Computed values

r²SCAN+rVV10 run on LiAg3VO4 [No. 12] finished: crystal density = 5.97 g/cc, E_hull (compound itself excluded from the hull) = 35 meV/atom, cohesive energy = 4.53 eV atom⁻¹